Calculated properties

a single Ir adatom on bare α-quartz SiO2(0001), closed by siloxane bridges was studied in rev-vdW-DF2 (remark: the same calculation in r2SCAN+rVV10 missed its lab check on metal adatoms), where its adsorption energy from the free atom (negative if bound) equals -1.141 eV.
a Ti monomer on Mg(0001) was studied in DFT (PBEsol) (remark: the same calculation in r2SCAN+rVV10 missed its lab check on metal adatoms), where its adsorption energy from the free atom (negative if bound) equals -2.535 eV.
an isolated Co adatom on Mo(110) whose top layer contains Pd at a fraction of 1/4 was studied in DFT (PBEsol) (remark: the same calculation in r2SCAN+rVV10 missed its lab check on metal adatoms; functionals disagree on its spin; the added element's arrangement is assumed), where its adsorption energy from the free atom (negative if bound) equals -5.121 eV.
one Zn atom adsorbed on clean p(2×2)-reconstructed Ge(100) with asymmetric dimers was studied in HSE06+D3(BJ)//r²SCAN+rVV10 (remark: the same calculation in r2SCAN+rVV10 missed its lab check on metal adatoms), where its adsorption energy from the free atom (negative if bound) equals -1.086 eV.
a single indium adatom on the (111) surface of TiN with a full monolayer of fluorine where the next nitrogen layer would be was studied in r²SCAN+rVV10 (remark: this method missed its lab check on metal adatoms; an idealized termination), where its adsorption energy from the free atom (negative if bound) equals -0.910 eV.
Within DFT (PBEsol), a single Ti adatom on diamond(111) with one H on each top C atom (remark: the same calculation in r2SCAN+rVV10 missed its lab check on metal adatoms) is found to have an adsorption energy from the free atom (negative if bound) of -0.249 eV.
a single W adatom on I-covered Cu(100) (θ_I = 0.25 ML) was studied in RPBE (remark: the same calculation in r2SCAN+rVV10 missed its lab check on metal adatoms; a lower site may have been missed; the added element's arrangement is assumed), where its adsorption energy from the free atom (negative if bound) equals -3.730 eV.
S/WC(0001) (W-terminated, clean), single adatom was studied in r²SCAN+rVV10 (remark: not checked against measurements), where its adsorption energy from the free atom (negative if bound) equals -6.849 eV.
Within rev-vdW-DF2, an adsorbed Cl monomer on ML 1T-ZrS2 (remark: not checked against measurements) is found to have an adsorption energy from the free atom (negative if bound) of -1.174 eV.
a single N adatom on Au(100) was studied in RPBE (remark: not checked against measurements), where its adsorption energy from the free atom (negative if bound) equals -2.031 eV.
Within DFT (PBEsol), a lone Mo adatom on 1.5% biaxially compressed Al(111) (remark: the same calculation in r2SCAN+rVV10 missed its lab check on metal adatoms; functionals disagree on its spin) is found to have an adsorption energy from the free atom (negative if bound) of -3.615 eV.
Within RPBE, an Ag monomer on Ir(110) (remark: the same calculation in r2SCAN+rVV10 missed its lab check on metal adatoms) is found to have an adsorption energy from the free atom (negative if bound) of -2.423 eV.
Pd_1 on monolayer MoSe2 was studied in HSE06+D3(BJ)//r²SCAN+rVV10 (remark: the same calculation in r2SCAN+rVV10 missed its lab check on metal adatoms), where its adsorption energy from the free atom (negative if bound) equals -2.215 eV.
a single B adatom on bare MgO(100) was studied in r²SCAN+rVV10 (remark: not checked against measurements), where its adsorption energy from the free atom (negative if bound) equals -2.682 eV.
Within RPBE, a single Os adatom on Ta(110) (remark: the same calculation in r2SCAN+rVV10 missed its lab check on metal adatoms) is found to have an adsorption energy from the free atom (negative if bound) of -7.596 eV.
a lone Au adatom on 3% biaxially compressed Ag(111) was studied in r²SCAN+rVV10 (remark: this method missed its lab check on metal adatoms), where its adsorption energy from the free atom (negative if bound) equals -2.943 eV.